* MnInGaO4 in R3m, rhombohedral, double counting: following, kelvin: 600: PBEsol+DMFT at 600 K magnetic-ion contribution to the states at the poorer edge of the DMFT gap (0 if there is no gap or a wide band sets it) 0.0 %
* Fe3Pd in Fm-3m, cubic, double counting: fixed, kelvin: 600: PBEsol+DMFT at 600 K with a fixed double counting magnetic-ion contribution to the states at the poorer edge of the DMFT gap (0 if there is no gap or a wide band sets it) 0.0 %
* NaMnZnGe2 in P4/nmm, tetragonal, double counting: fixed, kelvin: 600: PBEsol+DMFT at 600 K with a fixed double counting magnetic-ion contribution to the states at the poorer edge of the DMFT gap (0 if there is no gap or a wide band sets it) 0.0 %
* La2FePdO6 in C2/m, monoclinic, double counting: following, kelvin: 600: PBEsol+DMFT at 600 K magnetic-ion contribution to the states at the poorer edge of the DMFT gap (0 if there is no gap or a wide band sets it) 0.0 %
* KMn2PSe in I4mm, tetragonal, double counting: following, kelvin: 600: PBEsol+DMFT at 600 K magnetic-ion contribution to the states at the poorer edge of the DMFT gap (0 if there is no gap or a wide band sets it) 47 %
* LaAcCrS4 in I4mm, tetragonal, double counting: following, kelvin: 600: PBEsol+DMFT at 600 K magnetic-ion contribution to the states at the poorer edge of the DMFT gap (0 if there is no gap or a wide band sets it) 0.0 %
* Mn3B4 in Immm, double counting: fixed, kelvin: 600: PBEsol+DMFT at 600 K with a fixed double counting magnetic-ion contribution to the states at the poorer edge of the DMFT gap (0 if there is no gap or a wide band sets it) 0.0 %
* LaNiO2 in P4/mmm, tetragonal, double counting: following, kelvin: 600: PBEsol+DMFT at 600 K magnetic-ion contribution to the states at the poorer edge of the DMFT gap (0 if there is no gap or a wide band sets it) 0.0 %
* Ti2CuSb3 in P-4m2, tetragonal, double counting: fixed, kelvin: 600: PBEsol+DMFT at 600 K with a fixed double counting magnetic-ion contribution to the states at the poorer edge of the DMFT gap (0 if there is no gap or a wide band sets it) 0.0 %
* Mn2AuZn in Fm-3m, cubic, double counting: fixed, kelvin: 600: PBEsol+DMFT at 600 K with a fixed double counting magnetic-ion contribution to the states at the poorer edge of the DMFT gap (0 if there is no gap or a wide band sets it) 0.0 %